{"compound": "breaking of the Si–O bond in the SiO2 model compound Si(OH)3-OSi(OH)3 by HF combined with HCl under aqueous conditions", "system": "extra explicit H2O: 3, etchant: 1 mol/L, preassociated, mechanism: associative", "method": "r2SCAN-D4/SMD//B3LYP-D4", "remark": "this method missed its lab check; in ωB97M-V/SMD it lies below a neighboring minimum, so is no barrier from that side", "ΔG of TS2 vs. separated reactants (H transfer, 25 °C) [kJ/mol]": 18.2}
{"compound": "amorphous In-Ga-Zn oxide (In:Ga:Zn = 3:1:2)", "system": "O atom (bonded to 2 In and 1 Zn; 2.78 Å from the defect) at interstitial H (charge -1; as H on metal; nearest metals Zn at 1.8 Å, In at 1.9 Å, Zn at 2.5 Å, In at 2.7 Å and Ga at 3.3 Å)", "method": "DFT-r2SCAN", "remark": "not checked against measurements; a learned potential made the glass; usually not the lowest form at this charge; includes a lasting rearrangement of the glass; without the cell's charged background, about 0.2 eV higher per unit of positive charge; with the core hole its sign may differ", "initial-state O 1s binding energy relative to the average for oxygen in the defect-free film [eV]": -0.40, "initial-state chemical shift of the O 1s XPS binding energy from the same atom's defect-free value [eV]": -0.03}
{"compound": "reaction IrO2(g) + e⁻ → IrO⁺(g) + O⁻(g) + e⁻", "method": "PBE0-D3(BJ)//ωB97X-D3(BJ)", "remark": "not checked against measurements; includes a large, rough spin-orbit shift", "minimum energy thermochemically required for the reaction at 0 K [eV]": 13.19}
{"compound": "surface reaction CH3CH* + O* ⟶ CH3C* + OH* on the Rh(111) slab", "method": "harmonic transition-state theory on r2SCAN+rVV10//rev-vdW-DF2", "remark": "the same calculation in rev-vdW-DF2 missed its lab check on barriers; only an estimate, as no saddle converged; the slab's lower magnetic state isn't used", "log₁₀(k1/s⁻¹), forward step, per site with θ = 1 for each adsorbed reactant, T = 200 °C": 5.3, "log₁₀(k1/s⁻¹), forward step, per site with θ = 1 for each adsorbed reactant, T = 300 °C": 6.8, "log₁₀(k1/s⁻¹), forward step, per site with θ = 1 for each adsorbed reactant, T = 400 °C": 7.8, "log10 of the reverse rate constant in s⁻¹ at 300 °C, per site at unit coverages": 1.8}
{"compound": "a 4-atom Ti cluster on bare Si(100), with buckled dimers (p(2×2))", "system": "lowest form found, unreacted with the surface", "method": "HSE06+D3(BJ)//r2SCAN+rVV10", "remark": "the same calculation in r2SCAN+rVV10 missed its lab check; may include a change of the surface itself; an atom lies within the surface; a much lower form may have been missed; rests on an intact structure that is metastable against reacting with the surface; the program warned about an electronic state; the flat form isn't level", "fragmentation energy, N → 2 + 2 atoms, both fragments adsorbed [eV]": 1.25}
{"compound": "NiAl(110) (clean surface)", "system": "reaction Hf(NMe2)4 → Hf(NMe2)3* + NMe2* (Hf(NMe2)4 = tetrakis(dimethylamido)hafnium), A = 0.92 nm², P = 10 Pa", "method": "transition-state theory on rev-vdW-DF2//r2SCAN+rVV10", "remark": "this method missed its lab check on sticking probabilities; crowded by its periodic images; the saddle may be that of another motion", "log10 of the first-order rate constant for reaction of the adsorbed species, in s⁻¹, at 250 °C": 6.1}
{"compound": "a-Si:H with 10 at.% H (H12Si108 model)", "system": "reaction Si-Si + H2 → Si-H + H-Si of one molecule with one Si-Si bond, lowest located in a site search for this bond type", "method": "PBE0-D3(BJ) on r2SCAN+rVV10 geometries", "remark": "the same calculation in r2SCAN+rVV10 missed its lab check on reaction energies; a learned potential made the glass; some cells of the glass have a lower form", "reaction energy relative to the gas-phase molecule and the pristine glass (negative = exothermic) [eV]": -1.42}
{"compound": "reaction Ti(CH3CH(CH3)O)3N* → Ti(CH3CH(CH3)O)3* + N* on N/Ti-terminated TiN(100)", "method": "RPBE//rev-vdW-DF2", "remark": "the saddle has no imaginary mode on a rigid slab", "activation energy from the adsorbed reactant [eV]": 2.16}